Calculations on (0001) cleavage with As replacing Co atoms at the fracture plane in hexagonal Co (space group #194) (As coverage 4.78 atoms nm⁻² or 1 per 4 primitive 1×1 cells, no net cell charge, cleavage through a 1.98 Å interlayer gap) with GGA-PBEsol yield a decohesion stress at 2.2 Å opening without atomic relaxation of 4.61 GPa.
With r²SCAN, we obtain for decohesion between adjacent (110) planes in cubic AlAs (space group #216) (interlayer spacing 2.01 Å at the cut, mixed Al/As termination on both faces) a decohesion stress at 0.15 Å opening without atomic relaxation of 8.40 GPa, a decohesion stress at 0.3 Å opening without atomic relaxation of 13.6 GPa, a decohesion stress at 0.45 Å opening without atomic relaxation of 16.3 GPa, a decohesion stress at 0.6 Å opening without atomic relaxation of 17.4 GPa, a decohesion stress at 0.66 Å opening without atomic relaxation of 17.5 GPa and a decohesion stress at 0.8 Å opening without atomic relaxation of 17.1 GPa.
With r²SCAN, we obtain for decohesion between adjacent (311) planes in cubic MgAl2O4 (space group #227) (spinel structure, a cut that shares one atomic plane's atoms between the two sides, with O outermost on both sides) (remark: this cut was chosen for its relaxed work, and a flat one may break fewer bonds) a decohesion stress at 0.15 Å opening without atomic relaxation of 23.8 GPa, a decohesion stress at 0.3 Å opening without atomic relaxation of 34.9 GPa, a decohesion stress at 0.45 Å opening without atomic relaxation of 38.7 GPa, a decohesion stress at 0.51 Å opening without atomic relaxation of 39.0 GPa, a decohesion stress at 0.6 Å opening without atomic relaxation of 38.5 GPa and a decohesion stress at 0.8 Å opening without atomic relaxation of 34.9 GPa.
With r²SCAN, we obtain for cleavage through a sheet of Bi on Si sites in the (111) plane of Si (space group Fd-3m) (1.95 Bi per nm² or 1 per 4 primitive cells of the plane, neutral cell, cut between atomic planes 2.36 Å apart) a decohesion stress at 0.25 Å opening without atomic relaxation of 14.8 GPa, a decohesion stress at 0.45 Å opening without atomic relaxation of 18.3 GPa, a decohesion stress at 0.56 Å opening without atomic relaxation of 18.6 GPa, a decohesion stress at 0.65 Å opening without atomic relaxation of 18.4 GPa, a decohesion stress at 0.9 Å opening without atomic relaxation of 16.7 GPa and a decohesion stress at 1.4 Å opening without atomic relaxation of 11.5 GPa.
With r²SCAN, we obtain for (111) cleavage through a layer of interstitial H in cubic Pt (space group #225) (H coverage 3.72 atoms nm⁻² or 1 per 4 primitive 1×1 cells, no net cell charge, cleavage through a 2.27 Å interlayer gap) (remark: a lower, probably false magnetic state was set aside) a decohesion stress at 0.25 Å opening without atomic relaxation of 19.9 GPa, a decohesion stress at 0.45 Å opening without atomic relaxation of 22.5 GPa, a decohesion stress at 0.65 Å opening without atomic relaxation of 20.4 GPa, a decohesion stress at 0.9 Å opening without atomic relaxation of 16.1 GPa, a decohesion stress at 1.4 Å opening without atomic relaxation of 8.41 GPa and a decohesion stress at 2.2 Å opening without atomic relaxation of 2.70 GPa.
Calculations on cleavage on the (111) plane of Ag (space group Fm-3m) (cut between atomic planes 2.37 Å apart) with r²SCAN yield a decohesion stress at 0.15 Å opening without atomic relaxation of 7.21 GPa, a decohesion stress at 0.3 Å opening without atomic relaxation of 10.7 GPa, a decohesion stress at 0.45 Å opening without atomic relaxation of 11.9 GPa, a decohesion stress at 0.51 Å opening without atomic relaxation of 12.0 GPa, a decohesion stress at 0.6 Å opening without atomic relaxation of 11.8 GPa and a decohesion stress at 0.8 Å opening without atomic relaxation of 10.8 GPa.
With r²SCAN, we obtain for (111) cleavage through a layer of interstitial N in cubic Cu (space group #225) (N coverage 4.52 atoms nm⁻² or 1 per 4 primitive 1×1 cells, no net cell charge, cleavage through a 2.06 Å interlayer gap) a decohesion stress at 2.2 Å opening without atomic relaxation of 3.04 GPa.
Calculations on (111) cleavage through a layer of interstitial H in cubic Al (space group #225) (2 H per primitive in-plane unit cell (planar density 29.04 × 10¹⁴ cm⁻²), electrically neutral cell, fracture plane between layers originally 2.30 Å apart) with r²SCAN (remark: the guests by themselves already part the crystal) yield a decohesion stress at 0.25 Å opening without atomic relaxation of 9.78 GPa, a decohesion stress at 0.45 Å opening without atomic relaxation of 11.1 GPa, a decohesion stress at 0.65 Å opening without atomic relaxation of 10.3 GPa, a decohesion stress at 0.9 Å opening without atomic relaxation of 8.19 GPa, a decohesion stress at 1.4 Å opening without atomic relaxation of 4.80 GPa and a decohesion stress at 2.2 Å opening without atomic relaxation of 2.03 GPa.
Calculations on decohesion between adjacent (111) planes in cubic C (space group #227) (interlayer spacing 1.54 Å at the cleavage plane) with r²SCAN yield a decohesion stress at 0.15 Å opening without atomic relaxation of 71.9 GPa, a decohesion stress at 0.3 Å opening without atomic relaxation of 99.8 GPa, a decohesion stress at 0.45 Å opening without atomic relaxation of 106.8 GPa, a decohesion stress at 0.6 Å opening without atomic relaxation of 103.9 GPa, a decohesion stress at 0.8 Å opening without atomic relaxation of 93.3 GPa and a decohesion stress at 1.05 Å opening without atomic relaxation of 59.7 GPa.
Calculations on decohesion between adjacent (100) planes in cubic TiC (space group #225) (interlayer spacing 2.16 Å at the cut, mixed Ti/C termination on both faces) with r²SCAN yield a decohesion stress at 1.4 Å opening without atomic relaxation of 11.0 GPa, a decohesion stress at 1.9 Å opening without atomic relaxation of 4.90 GPa, a decohesion stress at 2.6 Å opening without atomic relaxation of 1.63 GPa and a decohesion stress at 3.6 Å opening without atomic relaxation of 0.28 GPa.
With r²SCAN, we obtain for decohesion between adjacent (100) planes in tetragonal Pt2Si (space group #139) (interlayer spacing 1.97 Å at the cut, mixed Pt/Si termination on both faces) a decohesion stress at 1.4 Å opening without atomic relaxation of 10.7 GPa, a decohesion stress at 1.9 Å opening without atomic relaxation of 5.22 GPa, a decohesion stress at 2.6 Å opening without atomic relaxation of 1.95 GPa and a decohesion stress at 3.6 Å opening without atomic relaxation of 0.45 GPa.
With r²SCAN, we obtain for decohesion between adjacent (100) planes in cubic PbS (space group #225) (interlayer spacing 2.99 Å at the cut, mixed Pb/S termination on both faces) a decohesion stress at 1.4 Å opening without atomic relaxation of 2.08 GPa, a decohesion stress at 1.9 Å opening without atomic relaxation of 1.05 GPa, a decohesion stress at 2.6 Å opening without atomic relaxation of 0.47 GPa and a decohesion stress at 3.6 Å opening without atomic relaxation of 0.11 GPa.
Calculations on decohesion between adjacent (10-10) planes in hexagonal AlN (space group #186) (hexagonal wurtzite, split between atomic layers originally 1.79 Å apart, Al and N in both surface layers) with r²SCAN yield a decohesion stress at 1.4 Å opening without atomic relaxation of 19.7 GPa, a decohesion stress at 1.9 Å opening without atomic relaxation of 9.71 GPa, a decohesion stress at 2.6 Å opening without atomic relaxation of 3.53 GPa and a decohesion stress at 3.6 Å opening without atomic relaxation of 0.87 GPa.
With r²SCAN, we obtain for decohesion between adjacent (110) planes in cubic Ru (space group #225) (interlayer spacing 1.34 Å at the cleavage plane) a decohesion stress at 0.15 Å opening without atomic relaxation of 22.0 GPa, a decohesion stress at 0.3 Å opening without atomic relaxation of 33.2 GPa, a decohesion stress at 0.45 Å opening without atomic relaxation of 37.8 GPa, a decohesion stress at 0.55 Å opening without atomic relaxation of 38.5 GPa, a decohesion stress at 0.6 Å opening without atomic relaxation of 38.3 GPa and a decohesion stress at 0.8 Å opening without atomic relaxation of 36.0 GPa.
Calculations on cleavage on the (100) plane of RuSi (space group Pm-3m) (cut between atomic planes 1.46 Å apart, with Ru outermost on one side and Si on the other) with r²SCAN (remark: r2SCAN probably overstates the clean faces' magnetism) yield a decohesion stress at 1.05 Å opening without atomic relaxation of 31.1 GPa, a decohesion stress at 1.4 Å opening without atomic relaxation of 22.8 GPa, a decohesion stress at 1.9 Å opening without atomic relaxation of 12.8 GPa, a decohesion stress at 2.6 Å opening without atomic relaxation of 6.38 GPa and a decohesion stress at 3.6 Å opening without atomic relaxation of 2.50 GPa.
Calculations on (100) cleavage through a layer of interstitial H in cubic Mo (space group #229) (2 H per primitive in-plane unit cell (planar density 20.14 × 10¹⁴ cm⁻²), electrically neutral cell, fracture plane between layers originally 1.58 Å apart) with r²SCAN (remark: r2SCAN probably overstates the clean faces' magnetism) yield a decohesion stress at 0.25 Å opening without atomic relaxation of 19.4 GPa, a decohesion stress at 0.45 Å opening without atomic relaxation of 27.4 GPa, a decohesion stress at 0.65 Å opening without atomic relaxation of 29.6 GPa, a decohesion stress at 0.9 Å opening without atomic relaxation of 27.0 GPa, a decohesion stress at 1.4 Å opening without atomic relaxation of 16.2 GPa and a decohesion stress at 2.2 Å opening without atomic relaxation of 3.70 GPa.
Calculations on decohesion between adjacent (110) planes in cubic FeAl (space group #221) (interlayer spacing 2.01 Å at the cut, mixed Fe/Al termination on both faces) with r²SCAN (remark: a lower, probably false magnetic state was set aside) yield a decohesion stress at 1.4 Å opening without atomic relaxation of 18.2 GPa, a decohesion stress at 1.9 Å opening without atomic relaxation of 9.12 GPa, a decohesion stress at 2.6 Å opening without atomic relaxation of 3.18 GPa and a decohesion stress at 3.6 Å opening without atomic relaxation of 0.65 GPa.
With r²SCAN, we obtain for decohesion between adjacent (110) planes in cubic InAs (space group #216) (interlayer spacing 2.16 Å at the cut, mixed In/As termination on both faces) a decohesion stress at 1.05 Å opening without atomic relaxation of 10.5 GPa, a decohesion stress at 1.4 Å opening without atomic relaxation of 7.64 GPa, a decohesion stress at 1.9 Å opening without atomic relaxation of 4.20 GPa, a decohesion stress at 2.6 Å opening without atomic relaxation of 1.52 GPa and a decohesion stress at 3.6 Å opening without atomic relaxation of 0.38 GPa.
With r²SCAN+rVV10, we obtain for decohesion between adjacent (10-10) planes in hexagonal BN (space group #194) (layered hexagonal phase, interplanar spacing of 1.44 Å at the cut, mixed B/N termination on both faces) a decohesion stress at 1.4 Å opening without atomic relaxation of 38.8 GPa, a decohesion stress at 1.9 Å opening without atomic relaxation of 16.9 GPa, a decohesion stress at 2.6 Å opening without atomic relaxation of 5.28 GPa and a decohesion stress at 3.6 Å opening without atomic relaxation of 0.97 GPa.
With r²SCAN, we obtain for decohesion between adjacent (110) planes in tetragonal In (space group #139) (body-centred tetragonal structure, cut between atomic planes 2.28 Å apart) (remark: in r2SCAN the structure is unstable, or nearly so, even before it's strained) a decohesion stress at 1.4 Å opening without atomic relaxation of 3.26 GPa, a decohesion stress at 1.9 Å opening without atomic relaxation of 2.17 GPa, a decohesion stress at 2.6 Å opening without atomic relaxation of 1.08 GPa and a decohesion stress at 3.6 Å opening without atomic relaxation of 0.35 GPa.
Calculations on decohesion between adjacent (100) planes in monoclinic HfO2 (space group #14) (monoclinic baddeleyite phase, a < b < c, β = 100°, cleaved between atomic layers 0.72 Å apart, both surfaces O-terminated) with r²SCAN yield a decohesion stress at 0.15 Å opening without atomic relaxation of 26.2 GPa, a decohesion stress at 0.3 Å opening without atomic relaxation of 37.7 GPa, a decohesion stress at 0.45 Å opening without atomic relaxation of 40.7 GPa, a decohesion stress at 0.6 Å opening without atomic relaxation of 38.7 GPa, a decohesion stress at 0.8 Å opening without atomic relaxation of 33.0 GPa and a decohesion stress at 1.05 Å opening without atomic relaxation of 24.5 GPa.
Calculations on decohesion between adjacent (311) planes in cubic TiN (space group #225) (interlayer spacing 0.64 Å at the cut, N termination on one face and Ti on the other) with r²SCAN (remark: r2SCAN probably overstates the clean faces' magnetism) yield a decohesion stress at 1.05 Å opening without atomic relaxation of 33.3 GPa, a decohesion stress at 1.4 Å opening without atomic relaxation of 24.2 GPa, a decohesion stress at 1.9 Å opening without atomic relaxation of 14.0 GPa, a decohesion stress at 2.6 Å opening without atomic relaxation of 5.39 GPa and a decohesion stress at 3.6 Å opening without atomic relaxation of 1.36 GPa.
With r²SCAN, we obtain for decohesion between adjacent (001) planes in tetragonal VAl3 (space group #139) (D022 structure, cut between atomic planes 2.06 Å apart, with Al outermost on one side and V and Al on the other) (remark: r2SCAN probably overstates the clean faces' magnetism) a decohesion stress at 0.15 Å opening without atomic relaxation of 14.1 GPa, a decohesion stress at 0.3 Å opening without atomic relaxation of 23.0 GPa, a decohesion stress at 0.45 Å opening without atomic relaxation of 27.0 GPa, a decohesion stress at 0.6 Å opening without atomic relaxation of 28.6 GPa, a decohesion stress at 0.64 Å opening without atomic relaxation of 28.6 GPa and a decohesion stress at 0.8 Å opening without atomic relaxation of 27.6 GPa.
Calculations on decohesion between adjacent (111) planes in cubic AuAl2 (space group #225) (fluorite lattice, both fracture surfaces ending in Al layers, originally 1.73 Å apart) with r²SCAN yield a decohesion stress at 1.05 Å opening without atomic relaxation of 13.1 GPa, a decohesion stress at 1.4 Å opening without atomic relaxation of 9.01 GPa, a decohesion stress at 1.9 Å opening without atomic relaxation of 4.64 GPa, a decohesion stress at 2.6 Å opening without atomic relaxation of 1.84 GPa and a decohesion stress at 3.6 Å opening without atomic relaxation of 0.47 GPa.
Calculations on decohesion between adjacent (001) planes in orthorhombic NiSi (space group #62) (MnP-type, b < a < c, cleaved between atomic layers 0.93 Å apart, both faces Si-terminated) with r²SCAN yield a decohesion stress at 0.15 Å opening without atomic relaxation of 17.1 GPa, a decohesion stress at 0.3 Å opening without atomic relaxation of 26.4 GPa, a decohesion stress at 0.45 Å opening without atomic relaxation of 29.9 GPa, a decohesion stress at 0.6 Å opening without atomic relaxation of 30.7 GPa, a decohesion stress at 0.8 Å opening without atomic relaxation of 27.9 GPa and a decohesion stress at 1.05 Å opening without atomic relaxation of 23.4 GPa.
Calculations on decohesion between adjacent (311) planes in cubic MgO (space group #225) (interlayer spacing 0.63 Å at the cut, O termination on one face and Mg on the other) with r²SCAN yield a decohesion stress at 1.4 Å opening without atomic relaxation of 35.6 GPa, a decohesion stress at 1.9 Å opening without atomic relaxation of 22.5 GPa, a decohesion stress at 2.6 Å opening without atomic relaxation of 7.39 GPa and a decohesion stress at 3.6 Å opening without atomic relaxation of 2.38 GPa.
With r²SCAN+rVV10, we obtain for decohesion between adjacent (0001) planes in hexagonal MoS2 (space group #194) (2H phase, cleaved between atomic planes 3.10 Å apart, both surfaces S-terminated) a decohesion stress at 0.15 Å opening without atomic relaxation of 0.96 GPa, a decohesion stress at 0.3 Å opening without atomic relaxation of 1.50 GPa, a decohesion stress at 0.45 Å opening without atomic relaxation of 1.74 GPa, a decohesion stress at 0.6 Å opening without atomic relaxation of 1.84 GPa, a decohesion stress at 0.64 Å opening without atomic relaxation of 1.85 GPa and a decohesion stress at 0.8 Å opening without atomic relaxation of 1.80 GPa.
With r²SCAN, we obtain for decohesion between adjacent (01-12) planes in rhombohedral LiNbO3 (space group #161) (structure type: LiNbO3, bulk layer spacing at the cut: 0.98 Å, terminations of the two faces: Li/O) a decohesion stress at 1.05 Å opening without atomic relaxation of 13.3 GPa, a decohesion stress at 1.4 Å opening without atomic relaxation of 8.92 GPa, a decohesion stress at 1.9 Å opening without atomic relaxation of 4.71 GPa, a decohesion stress at 2.6 Å opening without atomic relaxation of 1.78 GPa and a decohesion stress at 3.6 Å opening without atomic relaxation of 0.48 GPa.
Calculations on decohesion between adjacent (11-20) planes in hexagonal Be (space group #194) (interlayer spacing 1.13 Å at the cleavage plane) with r²SCAN yield a decohesion stress at 1.05 Å opening without atomic relaxation of 24.5 GPa, a decohesion stress at 1.4 Å opening without atomic relaxation of 14.5 GPa, a decohesion stress at 1.9 Å opening without atomic relaxation of 6.05 GPa, a decohesion stress at 2.6 Å opening without atomic relaxation of 2.07 GPa and a decohesion stress at 3.6 Å opening without atomic relaxation of 0.70 GPa.
Calculations on cleavage on the (111) plane of SiC (space group F-43m) (cut between atomic planes 1.89 Å apart, with Si outermost on one side and C on the other) with r²SCAN yield a decohesion stress at 0.15 Å opening without atomic relaxation of 35.8 GPa, a decohesion stress at 0.3 Å opening without atomic relaxation of 52.0 GPa, a decohesion stress at 0.45 Å opening without atomic relaxation of 57.5 GPa, a decohesion stress at 0.51 Å opening without atomic relaxation of 57.8 GPa, a decohesion stress at 0.6 Å opening without atomic relaxation of 57.2 GPa and a decohesion stress at 0.8 Å opening without atomic relaxation of 52.7 GPa.
With r²SCAN, we obtain for decohesion between adjacent (001) planes in tetragonal MoSi2 (space group #139) (C11b structure, cleaved between layers 1.33 Å apart, both surfaces Si-terminated) a decohesion stress at 0.15 Å opening without atomic relaxation of 19.7 GPa, a decohesion stress at 0.3 Å opening without atomic relaxation of 30.0 GPa, a decohesion stress at 0.45 Å opening without atomic relaxation of 34.6 GPa, a decohesion stress at 0.6 Å opening without atomic relaxation of 35.5 GPa, a decohesion stress at 0.8 Å opening without atomic relaxation of 33.7 GPa and a decohesion stress at 1.05 Å opening without atomic relaxation of 28.8 GPa.
Calculations on decohesion between adjacent (0001) planes in hexagonal WC (space group #187) (structure type: WC, bulk layer spacing at the cut: 1.42 Å, terminations of the two faces: C/W) with r²SCAN yield a decohesion stress at 1.05 Å opening without atomic relaxation of 69.1 GPa, a decohesion stress at 1.4 Å opening without atomic relaxation of 40.7 GPa, a decohesion stress at 1.9 Å opening without atomic relaxation of 17.2 GPa, a decohesion stress at 2.6 Å opening without atomic relaxation of 4.82 GPa and a decohesion stress at 3.6 Å opening without atomic relaxation of 0.88 GPa.